At the HSE level, a Si dangling bond (three O back bonds) near the SiO$_{2}$/Si(110) interface (model 2) (3.5 Å from interface 1 on the amorphous SiO$_{2}$ side) (remark: one site in one model; one charge is only metastable; this method missed its lab check) shows a vertical trap level E$_{T}$ − E$_{V}$(Si) for charge -1 → 0 of 0.68 eV, an E(q = 0, geometry of q = -1) − E(q = 0, relaxed geometry) of 1.30 eV and a mass-weighted displacement ΔQ between charge states 0 and -1 of 2.1 amu^½ Å.